Computed values

short-circuited TaN(111)/Ga₀.₆₇Sc₀.₃₃N(0001)/TaN(111) capacitor with a wurtzite film and N-terminated electrodes, 8 cation planes thick, ordered alloy with zigzag chains of the rarer cation, rock-salt TaN strained to fit the film, abrupt single-domain model, planes counted from the interface that the polarization points away from by r2SCAN+rVV10 (remark: not checked against measurements; the electrode is strained by up to 6.5%; an electrode reconstructed) -> layer-resolved density of states at EF for cation layer 1 0.0037 per eV per cation, layer-resolved density of states at EF for cation layer 2 0.00036 per eV per cation, layer-resolved density of states at EF for cation layer 3 3.8e-05 per eV per cation, layer-resolved density of states at EF for cation layer 4 8.3e-06 per eV per cation, layer-resolved density of states at EF for cation layer 5 2e-05 per eV per cation, layer-resolved density of states at EF for cation layer 6 0.00024 per eV per cation
a shorted capacitor of polar (Pca21) Hf0.5Zr0.5O2 (001) between Ta-ended TaN(111) electrodes, 8 cation planes thick, ordered alloy, rock-salt TaN strained to fit the film, abrupt single-domain model, polarization counted from cubic fluorite, planes counted from the interface that the polarization points away from by r2SCAN+rVV10 (remark: not checked against measurements; an electrode reconstructed) -> layer-resolved density of states at EF for cation layer 1 0.24 per eV per cation, layer-resolved density of states at EF for cation layer 2 0.012 per eV per cation, layer-resolved density of states at EF for cation layer 3 0.0011 per eV per cation, layer-resolved density of states at EF for cation layer 4 0.00011 per eV per cation, layer-resolved density of states at EF for cation layer 5 5.8e-05 per eV per cation, layer-resolved density of states at EF for cation layer 6 0.00072 per eV per cation
short-circuited NiSi₂(111)/Al₀.₇₅Sc₀.₂₅N(0001)/NiSi₂(111) capacitor with a wurtzite film and Si-terminated electrodes, 8 cation planes thick, ordered alloy with zigzag chains of the rarer cation, fluorite-type NiSi2 strained to fit the film, abrupt single-domain model, planes counted from the interface that the polarization points away from by r2SCAN+rVV10 (remark: not checked against measurements) -> layer-resolved density of states at EF for cation layer 1 0.0040 per eV per cation, layer-resolved density of states at EF for cation layer 2 0.0011 per eV per cation, layer-resolved density of states at EF for cation layer 3 0.00011 per eV per cation, layer-resolved density of states at EF for cation layer 4 2.5e-05 per eV per cation, layer-resolved density of states at EF for cation layer 5 5.2e-05 per eV per cation, layer-resolved density of states at EF for cation layer 6 0.00030 per eV per cation
a shorted capacitor of polar (Pca21) Hf0.5Zr0.5O2 (001) between Ti-ended TiN(111) electrodes, 8 cation planes thick, ordered alloy, at +2% biaxial strain, rock-salt TiN strained to fit the film, abrupt single-domain model, polarization counted from cubic fluorite, planes counted from the interface that the polarization points away from by r2SCAN+rVV10 (remark: not checked against measurements) -> layer-resolved density of states at EF for cation layer 1 0.22 per eV per cation, layer-resolved density of states at EF for cation layer 2 0.017 per eV per cation, layer-resolved density of states at EF for cation layer 3 0.0029 per eV per cation, layer-resolved density of states at EF for cation layer 4 0.0019 per eV per cation, layer-resolved density of states at EF for cation layer 5 0.0077 per eV per cation, layer-resolved density of states at EF for cation layer 6 0.083 per eV per cation
slab of Pca2_1 HfO₂(111) in contact on both sides with the (111) surface of short-circuited iridium electrodes, 6 cation planes thick, fcc Ir strained to fit the film, abrupt single-domain model, polarization counted from cubic fluorite, planes counted from the interface that the polarization points away from by r2SCAN+rVV10 (remark: not checked against measurements) -> layer-resolved density of states at EF for cation layer 1 0.060 per eV per cation, layer-resolved density of states at EF for cation layer 2 0.0033 per eV per cation, layer-resolved density of states at EF for cation layer 3 0.00019 per eV per cation, layer-resolved density of states at EF for cation layer 4 0.00021 per eV per cation, layer-resolved density of states at EF for cation layer 5 0.0040 per eV per cation, layer-resolved density of states at EF for cation layer 6 0.078 per eV per cation
a shorted capacitor of wurtzite AlN (0001) between Ag(110) electrodes, 8 cation planes thick, fcc Ag strained to fit the film, abrupt single-domain model, planes counted from the interface that the polarization points away from by r2SCAN+rVV10 (remark: not checked against measurements; the electrode is strained by up to 7.0%; an electrode reconstructed) -> layer-resolved density of states at EF for cation layer 1 0.0023 per eV per cation, layer-resolved density of states at EF for cation layer 2 0.00098 per eV per cation, layer-resolved density of states at EF for cation layer 3 9.5e-05 per eV per cation, layer-resolved density of states at EF for cation layer 4 1.6e-05 per eV per cation, layer-resolved density of states at EF for cation layer 5 5.4e-05 per eV per cation, layer-resolved density of states at EF for cation layer 6 0.00024 per eV per cation
wurtzite AlN(0001) film sandwiched between two Ta(111) electrodes under short-circuit boundary conditions, 8 cation planes thick, bcc Ta strained to fit the film, abrupt single-domain model, planes counted from the interface that the polarization points away from by r2SCAN+rVV10 (remark: not checked against measurements; an electrode reconstructed) -> layer-resolved density of states at EF for cation layer 1 0.0060 per eV per cation, layer-resolved density of states at EF for cation layer 2 0.00072 per eV per cation, layer-resolved density of states at EF for cation layer 3 7.2e-05 per eV per cation, layer-resolved density of states at EF for cation layer 4 1.3e-05 per eV per cation, layer-resolved density of states at EF for cation layer 5 7.7e-05 per eV per cation, layer-resolved density of states at EF for cation layer 6 0.00047 per eV per cation
short-circuited TiC(111)/AlN(0001)/TiC(111) capacitor with a wurtzite film and C-terminated electrodes, 8 cation planes thick, rock-salt TiC strained to fit the film, abrupt single-domain model, planes counted from the interface that the polarization points away from by r2SCAN+rVV10 (remark: not checked against measurements) -> layer-resolved density of states at EF for cation layer 1 0.019 per eV per cation, layer-resolved density of states at EF for cation layer 2 0.00056 per eV per cation, layer-resolved density of states at EF for cation layer 3 2.8e-05 per eV per cation, layer-resolved density of states at EF for cation layer 4 5.1e-06 per eV per cation, layer-resolved density of states at EF for cation layer 5 1.7e-05 per eV per cation, layer-resolved density of states at EF for cation layer 6 9.2e-05 per eV per cation
(001)-oriented polar orthorhombic Hf₀.₅Zr₀.₅O₂ (space group Pca2_1) between short-circuited (110)-oriented platinum electrodes, 8 cation planes thick, ordered alloy, fcc Pt strained to fit the film, abrupt single-domain model, polarization counted from cubic fluorite, polarized from bottom to top, with one O vacancy in the outermost layer at the bottom interface, one per 79 Å², neutral cell, planes counted from the interface that the polarization points away from by r2SCAN+rVV10 (remark: not checked against measurements; the electrode is strained by up to 5.7%; an electrode reconstructed) -> layer-resolved density of states at EF for cation layer 1 0.034 per eV per cation, layer-resolved density of states at EF for cation layer 2 0.0027 per eV per cation, layer-resolved density of states at EF for cation layer 3 0.00019 per eV per cation, layer-resolved density of states at EF for cation layer 4 1.4e-05 per eV per cation, layer-resolved density of states at EF for cation layer 5 2.1e-05 per eV per cation, layer-resolved density of states at EF for cation layer 6 0.00028 per eV per cation
tetragonal (P4mm) PbTiO₃(001) sandwiched between short-circuited Cu(001) electrodes, 17 cation planes thick, ending in PbO, fcc Cu strained to fit the film, abrupt single-domain model, planes counted from the interface that the polarization points away from by r2SCAN+rVV10 (remark: not checked against measurements; the electrode is strained by up to 8.7%) -> layer-resolved density of states at EF for cation layer 1 0.057 per eV per cation, layer-resolved density of states at EF for cation layer 2 0.021 per eV per cation, layer-resolved density of states at EF for cation layer 3 0.0017 per eV per cation, layer-resolved density of states at EF for cation layer 4 0.00080 per eV per cation, layer-resolved density of states at EF for cation layer 5 3.4e-05 per eV per cation, layer-resolved density of states at EF for cation layer 6 3.7e-05 per eV per cation
wurtzite AlN(0001) film sandwiched between two Pt(111) electrodes under short-circuit boundary conditions, 6 cation planes thick, fcc Pt strained to fit the film, abrupt single-domain model, planes counted from the interface that the polarization points away from by r2SCAN+rVV10 (remark: not checked against measurements; an electrode reconstructed) -> layer-resolved density of states at EF for cation layer 1 0.0064 per eV per cation, layer-resolved density of states at EF for cation layer 2 0.0013 per eV per cation, layer-resolved density of states at EF for cation layer 3 0.00023 per eV per cation, layer-resolved density of states at EF for cation layer 4 0.00052 per eV per cation, layer-resolved density of states at EF for cation layer 5 0.0047 per eV per cation, layer-resolved density of states at EF for cation layer 6 0.011 per eV per cation
a shorted capacitor of wurtzite Al0.75Sc0.25N (0001) between B-ended TiB2(0001) electrodes, 8 cation planes thick, ordered alloy with zigzag chains of the rarer cation, AlB2-type TiB2 strained to fit the film, abrupt single-domain model, planes counted from the interface that the polarization points away from by r2SCAN+rVV10 (remark: not checked against measurements; the electrode is strained by up to 6.8%) -> layer-resolved density of states at EF for cation layer 1 0.010 per eV per cation, layer-resolved density of states at EF for cation layer 2 0.00046 per eV per cation, layer-resolved density of states at EF for cation layer 3 4.4e-05 per eV per cation, layer-resolved density of states at EF for cation layer 4 1.1e-05 per eV per cation, layer-resolved density of states at EF for cation layer 5 3.7e-05 per eV per cation, layer-resolved density of states at EF for cation layer 6 0.00024 per eV per cation
wurtzite GaN(0001) capacitor with Co(0001) electrodes under short-circuit boundary conditions, 8 cation planes thick, hcp Co strained to fit the film, abrupt single-domain model, planes counted from the interface that the polarization points away from by r2SCAN+rVV10 (remark: not checked against measurements; an electrode reconstructed) -> layer-resolved density of states at EF for cation layer 1 0.024 per eV per cation, layer-resolved density of states at EF for cation layer 2 0.0024 per eV per cation, layer-resolved density of states at EF for cation layer 3 0.00034 per eV per cation, layer-resolved density of states at EF for cation layer 4 7.5e-05 per eV per cation, layer-resolved density of states at EF for cation layer 5 0.00029 per eV per cation, layer-resolved density of states at EF for cation layer 6 0.0019 per eV per cation
tetragonal (P4mm) BaTiO₃(001) sandwiched between short-circuited V(001) electrodes, 17 cation planes thick, ending in BaO, bcc V strained to fit the film, abrupt single-domain model, polarity named as it started, planes counted from the interface that the polarization points away from by r2SCAN+rVV10 (remark: not checked against measurements; the electrode is strained by up to 5.9%; the film lost most of its polarization as it relaxed) -> layer-resolved density of states at EF for cation layer 1 0.033 per eV per cation, layer-resolved density of states at EF for cation layer 2 0.57 per eV per cation, layer-resolved density of states at EF for cation layer 3 0.0070 per eV per cation, layer-resolved density of states at EF for cation layer 4 0.58 per eV per cation, layer-resolved density of states at EF for cation layer 5 0.0076 per eV per cation, layer-resolved density of states at EF for cation layer 6 0.63 per eV per cation
a shorted capacitor of wurtzite Al0.67Sc0.33N (0001) between Ti(0001) electrodes, 8 cation planes thick, ordered alloy with zigzag chains of the rarer cation, hcp Ti strained to fit the film, single domain, planes counted from the interface that the polarization points away from by r2SCAN+rVV10 (remark: not checked against measurements; an electrode reconstructed; an interface reacted) -> layer-resolved density of states at EF for cation layer 1 0.099 per eV per cation, layer-resolved density of states at EF for cation layer 2 0.0097 per eV per cation, layer-resolved density of states at EF for cation layer 3 0.0011 per eV per cation, layer-resolved density of states at EF for cation layer 4 0.00030 per eV per cation, layer-resolved density of states at EF for cation layer 5 0.00058 per eV per cation, layer-resolved density of states at EF for cation layer 6 0.0056 per eV per cation
tetragonal (P4mm) PbZr₀.₅Ti₀.₅O₃(001) sandwiched between short-circuited Pt(001) electrodes, 17 cation planes thick, ending in (Zr,Ti)O2, ordered alloy, fcc Pt strained to fit the film, abrupt single-domain model, planes counted from the interface that the polarization points away from by r2SCAN+rVV10 (remark: not checked against measurements) -> layer-resolved density of states at EF for cation layer 1 0.034 per eV per cation, layer-resolved density of states at EF for cation layer 2 0.0028 per eV per cation, layer-resolved density of states at EF for cation layer 3 0.00073 per eV per cation, layer-resolved density of states at EF for cation layer 4 3.9e-05 per eV per cation, layer-resolved density of states at EF for cation layer 5 1.3e-05 per eV per cation, layer-resolved density of states at EF for cation layer 6 9.9e-07 per eV per cation